compound & space group & case & method & remark & E_f [eV] \\
\hline
La8Bi4SbTe3 & R-3m & neutral La vacancy (next to 3 Bi and 3 Te), 32-atom cell, from the pure elements & MACE-MPA-0 (machine-learned potential) & - & 2.48 \\
CoCuO3 & No. 148 & neutral Co vacancy (V_Co), pure-element reservoirs, 40-atom supercell & PBEsol & doubtful: the cells may be in different spin or electronic states, so their differences needn't come from the stated change & 4.71 \\
Zr2PtGa2 & P4/mbm & neutral Zr-on-Ga antisite, 30-atom cell, from the pure elements & MS1 & doubtful: it includes the strain energy of another functional's geometry & 2.80 \\
Zr5AlSn2 & C2/c & neutral Zr-on-Sn antisite, 32-atom cell, from the pure elements & HSE06 & doubtful: it includes the strain energy of another functional's geometry & 2.47 \\
Ba3Au2Zn2As4 & No. 164 & neutral As vacancy (V_As) (3-fold site), pure-element reservoirs, 33-atom supercell & optPBE-vdW & doubtful: it includes the strain energy of another functional's geometry & 2.23 \\
rutile HfO2 & P42/mnm & neutral O vacancy, 24-atom cell, Hf-rich & r2SCAN & - & 1.68 \\
SiP & - & neutral P on the Si site (P_Si) in a sheet, 64-site supercell, μ_P at the P-rich limit & HSE06 & doubtful: it includes the strain energy of another functional's geometry & 1.31 \\
Ge6S3SeTe2 & No. 1 & neutral Ge on the S site (Ge_S) (5-fold site), pure-element reservoirs, 24-atom supercell & MS0 & doubtful: it includes the strain energy of another functional's geometry & 1.39 \\
Y8Ge3PS4 & No. 166 & neutral S vacancy (V_S) (site 1 of 2), pure-element reservoirs, 32-atom supercell & LDA & doubtful: it includes the strain energy of another functional's geometry & 5.31 \\
ordered GaP0.625As0.375 & No. 160 & neutral P vacancy (V_P) (site 2 of 5), pure-element reservoirs, 48-atom supercell & LDA & doubtful: it includes the strain energy of another functional's geometry & 3.67 \\
La2YLu3O9 & P3m1 & neutral Lu-on-La antisite (site 2 of 2), 60-atom cell, from the pure elements & PBEsol & doubtful: a reported test of magnetic order or of stability may not show what is said of it & -0.72 \\
Mg2V2O7 & No. 15 & neutral vanadium vacancy (Vac_V), pure-element reservoirs, 44-atom supercell & r²SCAN+D3(BJ)-ATM & doubtful: it includes the strain energy of another functional's geometry & 12.59 \\
CsRbTeF6 & No. 143 & neutral F vacancy (V_F) (4-fold site), pure-element reservoirs, 27-atom supercell & PBEsol & - & 3.97 \\
ordered Ga0.25Al0.75Sb & No. 9 & neutral Al vacancy (V_Al) (site 3 of 3), pure-element reservoirs, 32-atom supercell & MACE-MPA-0 (machine-learned potential) & - & 1.59 \\
YAu2GaAl & No. 129 & neutral Ga vacancy (V_Ga), pure-element reservoirs, 30-atom supercell & r2SCAN & - & 1.45 \\
ordered CdS0.25Se0.75 & No. 38 & neutral Cd vacancy (V_Cd) (next to 2 S and 2 Se), pure-element reservoirs, 32-atom supercell & LDA & doubtful: it includes the strain energy of another functional's geometry & 3.68 \\
NbVAl2 & No. 123 & neutral vanadium vacancy (Vac_V), pure-element reservoirs, 32-atom supercell & PBEsol & - & 1.28 \\
CaGd2O4 & No. 227 & neutral Gd vacancy (V_Gd), pure-element reservoirs, 28-atom supercell & PBEsol & - & 11.87 \\
RuIr5 & No. 65 & neutral Ru vacancy (V_Ru), 36-site supercell, μ_Ru at the Ru-rich limit & HSE06 & doubtful: it includes the strain energy of another functional's geometry & 2.74 \\
HfPtS2Se2 & No. 164 & neutral Pt on the S site (Pt_S), pure-element reservoirs, 24-atom supercell & r²SCAN-L & doubtful: it includes the strain energy of another functional's geometry & 1.89 \\
TaW3S5Se3 & No. 8 & neutral S vacancy (V_S) (site 5 of 5), pure-element reservoirs, 24-atom supercell & HSE06+D3(BJ) & doubtful: it includes the strain energy of another functional's geometry & 4.27 \\
LaTi2Ir2 & I4/mmm & neutral Ir-on-Ti antisite, 25-atom cell, from the pure elements & r2SCAN & - & 0.79 \\
ordered WS1.5Te0.5 & No. 156 & neutral S on the Te site (S_Te) (site 2 of 2), pure-element reservoirs, 36-atom supercell & rev-vdW-DF2 & - & -1.82 \\
CaZr3N4 & No. 194 & neutral Zr vacancy (V_Zr) (site 2 of 2), pure-element reservoirs, 48-atom supercell & r²SCAN+SOC & doubtful: it includes the strain energy of another functional's geometry & 4.46 \\
Sn3Ge2Se10 & P-3m1 & neutral Ge-on-Se antisite (site 1 of 5), 45-atom cell, from the pure elements & rVV10 & - & 0.89 \\
Ti5VGa6 & No. 71 & neutral Ga vacancy (Vac_Ga) (next to 4 Ga, 6 Ti and 2 V), pure-element reservoirs, 36-atom supercell & LDA & doubtful: it includes the strain energy of another functional's geometry & 2.69 \\
SnSSe & No. 160 & neutral H interstitial (H_i), pure-element reservoirs, 24-atom supercell & LDA & - & -0.07 \\
Sc3Cu2Zn3 & P-62m & neutral Zn vacancy, 24-atom cell, from the pure elements & LDA & doubtful: it includes the strain energy of another functional's geometry & 1.62 \\
TaNbO5 & P2/m & neutral Nb interstitial, 28-atom cell, from the pure elements & PBEsol & doubtful & 0.46 \\
RhCo2Ni9 & No. 123 & neutral Co on the Rh site (Co_Rh), pure-element reservoirs, 48-atom supercell & r²SCAN+rVV10 & doubtful: it includes the strain energy of another functional's geometry & 0.03 \\
TiIrAl3 & No. 221 & neutral B interstitial (B_i), pure-element reservoirs, 30-atom supercell & PBEsol & - & 2.64 \\
AsP & No. 156 & neutral P vacancy (V_P), 36-site supercell, μ_As at the As-rich limit & rVV10 & - & 1.35 \\